DFT results

Task: estimate the r2SCAN+rVV10 with HSE06 band edges result for the hexagonal CdS(10-10)/tetragonal SnO2(110) heterojunction.
Answer: valence offset (film less substrate) 1.43 eV and conduction offset (film less substrate) 0.771 eV

Q: What does r2SCAN+rVV10 with HSE06 band edges give for the cubic GeTe(100)/tetragonal BiOBr(001) heterojunction?
A: The valence offset (film less substrate) is 3.30 eV and the conduction offset (film less substrate) is 0.786 eV.

Q: What does r2SCAN+rVV10 with HSE06 band edges give for Pnma MgB4(100) on P21/c Ba2Bi2O5(10-1)?
A: The valence offset (film less substrate) is 3.22 eV and the conduction offset (film less substrate) is 1.16 eV.

Q: What does r2SCAN+rVV10 with HSE06 band edges give for P-4m2 CdZnTe2(100) [zincblende (110)] on Cmc21 Bi2SiO5(110)?
A: The valence offset (film less substrate) is 1.64 eV and the conduction offset (film less substrate) is -0.565 eV.

Q: What does r2SCAN+rVV10 with HSE06 band edges give for I4/mmm Ca4As2O(101) on P-3m1 Mg3Sb2(10-11)?
A: The valence offset (film less substrate) is -0.900 eV and the conduction offset (film less substrate) is 0.441 eV.

Q: What does r2SCAN+rVV10 with HSE06 band edges give for Fd-3m La2Zr2O7(110) on F-43m CdTe(110)?
A: The valence offset (film less substrate) is -2.22 eV and the conduction offset (film less substrate) is 2.03 eV.

Task: estimate the r2SCAN+rVV10 with HSE06 band edges result for Pm-3m RbCaF3(100) on Cmce Ba2PdF6(100).
Answer: valence offset (film less substrate) -3.30 eV and conduction offset (film less substrate) 1.39 eV

Task: estimate the r2SCAN+rVV10 with HSE06 band edges result for the rhombohedral KHoS2(0001)/hexagonal MoTe2(0001) heterojunction (remark: 4f levels left out).
Answer: valence offset (film less substrate) 0.716 eV and conduction offset (film less substrate) 2.69 eV